With LDA, we obtain for CaSn2Te3 [Immm] a mean electron mass of 0.13 electron masses.
With GGA-PBEsol, we obtain for NaAlPH [Cmc21] (remark: doubtful) a mean electron mass of 0.37 electron masses.
With r²SCAN+rVV10, we obtain for CuNiV2O7 [Cc] a mean electron mass of 4.40 electron masses.
With SOGGA, we obtain for Ba4Bi2S [I4/mmm] a mean electron mass of 0.14 electron masses.